crystal & space group & method & unit cell dimension a [Å] \\
\hline
Au₇Cr & Fm3̄m & PBEsol & 8.128 \\